First-principles data

We ran r2SCAN+rVV10 on bilayer LaGeI (remark: this method failed a lab check: normal stiffness) and found that its normal traction–separation stiffness is 31.7 GPa/nm. When bilayer Ta3IrSe8 is calculated with r2SCAN+rVV10, the normal traction–separation stiffness is 59.0 GPa/nm, the interlayer sliding stiffness is 19.1 GPa/nm and the interlayer gap between outermost atomic planes is 2.764 Å.